Computed values

Crystal & Symmetry & System & Method & Remark & Density of states within about 0.2 eV of the Fermi level [states/eV per atom] \\
\hline
Ti2MoAl3 & - & (100) film, about 8 Å thick (on the ordered crystal's own axes), with Si for the outermost Al & HSE06 & - & 0.386 \\
Cu₆Ag & #71 & (100) face, 3.9 Å thick layer & HISS & - & 0.242 \\
Tl₃Sr & #221 & (111) face, 8.4 Å thick layer & r2SCAN & - & 0.703 \\
InAuSc & #189 & (101̄0) face, 4.4 Å thick layer & r2SCAN & - & 1.048 \\
TaZrC₂ & #129 & (100) face, 9.6 Å thick layer & HLE17 & doubtful & 0.395 \\
LaNiCuSi2 & I-4m2 & (100) surface, 8.2 Å film & r2SCAN+SOC & - & 0.706 \\
ordered Hf₀.₂Ti₀.₈C & #139 & - & OFR2 & - & 0.143 \\
CrMo₂W & #99 & (110) face, 8.7 Å thick layer & LDA & - & 0.947 \\